Crystal	Symmetry	Case	Theory	Electron effective mass m* [m_0]	measured
AlN	-	biaxial ε∥ = +2%, (0001) plane	PBE	0.28	-
ordered Sn0.5Si0.5O2	I41md	-	LDA	0.30	-
MgO	-	under an applied pressure of 1.5 GPa	PBEsol	0.35	-
CaMg2Sb2	P-3m1	biaxial ε∥ = -1.5%, (0001) plane	PBEsol+D3(BJ)	0.30	-
perovskite KMgF3	Pm-3m	under an applied pressure of 3 GPa	PBE	0.52	-
NaCl-type CsF	-	under an applied pressure of 3 GPa	PBEsol	0.56	-
ordered Mg0.75Zn0.25O	Pm-3m	biaxial ε∥ = -1%, (001) plane	PBEsol+D3(BJ)	0.28	-
rock-salt MgSe	-	-	RPBE+D3+SOC	0.29	-
clausthalite (PbSe)	-	+2.4% uniaxial strain parallel to [001]	r2SCAN	0.15	unstrained PbSe (Fm-3m): electron mass 0.07 m_e (300 K)
nitratine (NaNO3)	R-3c	-	LDA	2.42	-
antifluorite K2S	-	-	PBE	0.36	-
c-BP	-	under an applied pressure of 6 GPa	TPSS	0.31	BP (zincblende, F-43m) at ambient pressure: electron mass 0.67 m_e (300 K)
cristobalite-like BPO4	-	biaxial ε∥ = +1%, (100) plane	GLLB-SC	0.60	-
NaTaN2	R-3m	-	LDA	0.60	-
InAlO3	R3m	biaxial ε∥ = -1.2%, (0001) plane	PW91	0.26	-
ordered Sc0.5Al0.5N	P3m1	constrained to the GaAlN2 lattice	PBEsol	0.74	-